Simulation summary

With r²SCAN+rVV10, we obtain for Ca6Bi3O2 (#139) a calculated band gap with SOC of 0.00 eV.